Computed values

* Pt2CuAl4 (P4/mmm, no. 123): PET-MAD-S 1.6 (machine-learned potential) G_Hill 50.81 GPa, polycrystalline Young's modulus (Hill) 135.3 GPa, elastic stiffness constant C11 222.5 GPa, elastic stiffness constant C12 61.04 GPa, elastic stiffness constant C13 115.6 GPa, elastic stiffness constant C33 174.5 GPa
* CaRh2TlSi (I4mm, no. 107), at 5 GPa: DFT-LDA average DOS within approximately ±0.2 eV of the Fermi level 0.403 states/eV per atom